First-principles data

Crystal & Symmetry & Theory & Remark & Energy of mixing from MgAgBi and MgAgSb in the P4/nmm structure [meV/atom] \\
\hline
Mg2Ag2BiSb & Imma & MACE-MPA-0 (machine-learned potential) & doubtful: the cell and its end members may not have kept one structure & 6.826 \\